Calculated properties

| Compound | System | Method | Remark | Migration barrier of the Si vacancy [eV] |
|---|---|---|---|---|
| Si self-diffusion in bulk diamond-cubic Si | charge 0 | HSE | not checked against measurements; not relaxed in its magnetic state | 0.38 |